Calculated properties

the aqueous cleavage of the Si-O bond of Si(OH)3-OH by water (helped by NH4⁺) (3 further explicit waters, etchant at 1 mol/L, associative path) was studied in r2SCAN-D4/SMD//B3LYP-D4 (remark: this method missed its lab check), where its G(reactant complex) − G(separated reactants) at 25 °C equals 12.4 kJ mol⁻¹, its Gibbs free energy of the intermediate (adduct) relative to the separated reactants at 25 °C equals 75.7 kJ mol⁻¹ and its relative Gibbs energy of the post-reaction complex (25 °C, separated reactants as zero) equals 13.8 kJ mol⁻¹.
An In atom (bonded to 5 O at 2.10 to 2.12 Å) in amorphous In-Ga-Zn oxide (In:Ga:Zn = 1:4:1) (defect-free, quenched sample 6) was studied in r²SCAN (remark: such values missed their lab check, which had only other elements; a learned potential made the glass), where its C_Q (e²qQ/h) of ¹¹⁵In equals 142 MHz and its asymmetry parameter η of the electric field gradient tensor equals 0.75.